Simulation summary

thortveitite (Sc2Si2O7) in No. 12, biaxially strained by -3% in the (100) plane
functional: r2SCAN+D3(BJ)-ATM
lowest q = 0 optical phonon frequency ν_opt (minus sign if imaginary): 133.5 cm^-1
mean clamped-ion dielectric constant: 3.368
n∞ (orientational average): 1.835
observed: unstrained Sc2Si2O7 (C2/m): refractive index = 1.754 (at 589 nm, least principal value)

MgGeS2 in R-3m
functional: PBEsol
lowest q = 0 optical phonon frequency ν_opt (minus sign if imaginary): 73.19 cm^-1

Ge3Sn2SeTe4 in No. 107
functional: PET-OMAD-S (machine-learned potential)
lowest q = 0 optical phonon frequency ν_opt (minus sign if imaginary): -107.0 cm^-1

magnesium mercury zinc telluride (MgHgZn2Te4) in No. 156
functional: BEEF-vdW
lowest q = 0 optical phonon frequency ν_opt (minus sign if imaginary): -31.99 cm^-1

Zr4Ta4CuAu3 intermetallic in No. 107
functional: EAM (force field)
remark: doubtful: it relaxed to a cell whose proportions differ from the given one's by over 8%
lowest q = 0 optical phonon frequency ν_opt (minus sign if imaginary): 46.38 cm^-1

ZrAgGa2 intermetallic in No. 123, +3% biaxial strain in (001), no Poisson relaxation
functional: PET-OMAD-S (machine-learned potential)
lowest q = 0 optical phonon frequency ν_opt (minus sign if imaginary): 81.59 cm^-1

Zn6Te5S in Cm
functional: r2SCAN+D3(BJ)
lowest q = 0 optical phonon frequency ν_opt (minus sign if imaginary): 35.55 cm^-1

YTiHfIr2 intermetallic in No. 119
functional: PBEsol
lowest q = 0 optical phonon frequency ν_opt (minus sign if imaginary): 82.26 cm^-1
ρph(300 K) in the ab plane: 52.36 μΩ-cm
phonon-limited electrical resistivity ρc at 300 K: 57.85 μΩ-cm
electron-phonon coupling parameter: 0.428
electron mean free path (EMFP) at 300 K: 3.281 nm

CaTiPd2 in P4/mmm
functional: MACE-MPA-0 (machine-learned potential)
lowest q = 0 optical phonon frequency ν_opt (minus sign if imaginary): 81.03 cm^-1

CaLaAuIn in F-43m
functional: HSE06
lowest q = 0 optical phonon frequency ν_opt (minus sign if imaginary): 41.80 cm^-1

ZnHg3S2Te2 in No. 160, at the lattice parameters of CdHg3S2Te2
functional: r²SCAN
lowest q = 0 optical phonon frequency ν_opt (minus sign if imaginary): 20.07 cm^-1

SiGe2S6 in No. 43
functional: PBEsol
lowest q = 0 optical phonon frequency ν_opt (minus sign if imaginary): 32.26 cm^-1
mean clamped-ion dielectric constant: 4.639
n∞ (orientational average): 2.154